We ran ωB97M-V/C-PCM//B3LYP-D4 on Si–C bond scission by water in the low-k SiOCH cluster model Si(OH)₃–CH₃ under aqueous conditions (4 further explicit waters, in pure water, an alternative to the lowest path found, dissociative path) (remark: this method missed its lab check; rough, as a constrained structure stands in for a saddle) and found that its ΔG‡ at 25 °C (maximum rise in G from the reactants or any prior minimum) is 213.9 kJ mol⁻¹.